DFT results

Calculations on InTe [R3m] with PET-MAD-S 1.6+D3(BJ) (machine-learned potential) (remark: without LO-TO splitting) yield a highest phonon wavenumber at q = 0 (without LO–TO splitting) of 207 cm-1. Calculations on B2 HfCo (on the lattice of CoIn) with DFT-PBEsol (remark: without LO-TO splitting) yield a highest phonon wavenumber at q = 0 (without LO–TO splitting) of 188 cm-1. With DFT-HSE06, we obtain for NiTi2 [I4/mcm] (remark: without LO-TO splitting) a highest phonon wavenumber at q = 0 (without LO–TO splitting) of 282 cm-1. With DFT-r2SCAN, we obtain for Mn5Mg2STe6 [R3m] (on the lattice of Mg2Zn5STe6) (remark: without LO-TO splitting) a highest phonon wavenumber at q = 0 (without LO–TO splitting) of 398 cm-1. Calculations on BeZnS2 [Pmc21] with DFT-r2SCAN (remark: without LO-TO splitting) yield a highest phonon wavenumber at q = 0 (without LO–TO splitting) of 575 cm-1. Calculations on AgMnAlTe3 [Cm] with PET-OMat-S+D3(BJ) (machine-learned potential) (remark: not the ground state; without LO-TO splitting) yield a highest phonon wavenumber at q = 0 (without LO–TO splitting) of 325 cm-1. Calculations on ordered Mg0.6Hg0.4Te [R3m] with DFT-r2SCAN (remark: without LO-TO splitting) yield a highest phonon wavenumber at q = 0 (without LO–TO splitting) of 271 cm-1. With DFT-r2SCAN, we obtain for RhNaCl6 [R-3] (remark: without LO-TO splitting) a highest phonon wavenumber at q = 0 (without LO–TO splitting) of 334 cm-1. With MACE-MPA-0 (machine-learned potential), we obtain for InNbTa2 [P4/mmm] (remark: without LO-TO splitting) a highest phonon wavenumber at q = 0 (without LO–TO splitting) of 198 cm-1. Calculations on CaClI [C2/m] (at 0.5 GPa) with r2SCAN+D3(BJ) (remark: without LO-TO splitting) yield a highest phonon wavenumber at q = 0 (without LO–TO splitting) of 248 cm-1. With DFT-PBEsol, we obtain for TlHF2 [R-3m] (remark: without LO-TO splitting) a highest phonon wavenumber at q = 0 (without LO–TO splitting) of 1448 cm-1. With EAM (force field), we obtain for Mo4WTa [Cmmm] (-3% biaxial strain in the (010) plane) (remark: without LO-TO splitting) a highest phonon wavenumber at q = 0 (without LO–TO splitting) of 280 cm-1. With DFT-PBEsol, we obtain for La3CoSn [Pm-3m] (remark: without LO-TO splitting) a highest phonon wavenumber at q = 0 (without LO–TO splitting) of 134 cm-1. Calculations on Ba3Lu4O9 [R32] with DFT-PBEsol (remark: without LO-TO splitting) yield a highest phonon wavenumber at q = 0 (without LO–TO splitting) of 677 cm-1. With DFT-r2SCAN, we obtain for CaMg5P4 [P-3m1] (remark: without LO-TO splitting) a highest phonon wavenumber at q = 0 (without LO–TO splitting) of 357 cm-1. With DFT-PBEsol, we obtain for LiNbO3-type ZnGeO3 [R3c] (remark: without LO-TO splitting) a highest phonon wavenumber at q = 0 (without LO–TO splitting) of 714 cm-1. Calculations on Ga3NSb2 [I-4m2] (on the lattice of In3NSb2) with DFT-r2SCAN (remark: without LO-TO splitting) yield a highest phonon wavenumber at q = 0 (without LO–TO splitting) of 303 cm-1. With PBEsol+D3, we obtain for CdBa3O4 [Cmmm] (remark: without LO-TO splitting) a highest phonon wavenumber at q = 0 (without LO–TO splitting) of 450 cm-1. With DFT-PBEsol, we obtain for Ru2IrNb3 [P4/mmm] (remark: without LO-TO splitting) a highest phonon wavenumber at q = 0 (without LO–TO splitting) of 228 cm-1. With HSEsol, we obtain for Hf2Sn [Cmmm] (remark: without LO-TO splitting) a highest phonon wavenumber at q = 0 (without LO–TO splitting) of 182 cm-1. With DFT-PBEsol, we obtain for ordered In0.25Ga0.25Al0.5N [Cm] (remark: without LO-TO splitting) a highest phonon wavenumber at q = 0 (without LO–TO splitting) of 710 cm-1. Calculations on ordered AlP0.8Sb0.2 [I-4] (-4.5% biaxial strain in the (001) plane) with DFT-PBEsol (remark: without LO-TO splitting) yield a highest phonon wavenumber at q = 0 (without LO–TO splitting) of 455 cm-1. Calculations on BiSbSTeSe [Cm] (+2% biaxial strain in the (100) plane, other dimensions held) with PET-OMat-S+D3(BJ) (machine-learned potential) (remark: without LO-TO splitting) yield a highest phonon wavenumber at q = 0 (without LO–TO splitting) of 223 cm-1. With DFT-PBEsol, we obtain for ReCoB2 [Amm2] (remark: without LO-TO splitting) a highest phonon wavenumber at q = 0 (without LO–TO splitting) of 748 cm-1. Calculations on Cu2Ta3 [I4/mmm] with DFT-PBEsol (remark: without LO-TO splitting) yield a highest phonon wavenumber at q = 0 (without LO–TO splitting) of 204 cm-1. With PET-MAD-S 1.6 (machine-learned potential), we obtain for ordered CdSiAs0.5P1.5 [C2] (remark: without LO-TO splitting) a highest phonon wavenumber at q = 0 (without LO–TO splitting) of 467 cm-1. With MACE-MPA-0 (machine-learned potential), we obtain for Ta3Rh5 [Cmmm] (-0.8% biaxial strain in the (001) plane) (remark: without LO-TO splitting) a highest phonon wavenumber at q = 0 (without LO–TO splitting) of 208 cm-1. With DFT-PBEsol, we obtain for Ga3CuP2Se2 [P-4m2] (remark: without LO-TO splitting) a highest phonon wavenumber at q = 0 (without LO–TO splitting) of 364 cm-1. Calculations on NiCo2W [P4/mmm] (on the lattice of TiCo2Ni) with DFT-r2SCAN (remark: without LO-TO splitting) yield a highest phonon wavenumber at q = 0 (without LO–TO splitting) of 275 cm-1. Calculations on RbF2 [I4/mmm] (+2% uniaxial strain along [100]) with DFT-r2SCAN (remark: without LO-TO splitting) yield a highest phonon wavenumber at q = 0 (without LO–TO splitting) of 420 cm-1. Calculations on ordered Hf0.5Zr0.5Zn [P4mm] with PET-OMAD-S (machine-learned potential) (remark: without LO-TO splitting) yield a highest phonon wavenumber at q = 0 (without LO–TO splitting) of 190 cm-1. With DFT-HSE06, we obtain for RbK2NaBr4 [P2/m] (remark: without LO-TO splitting) a highest phonon wavenumber at q = 0 (without LO–TO splitting) of 141 cm-1.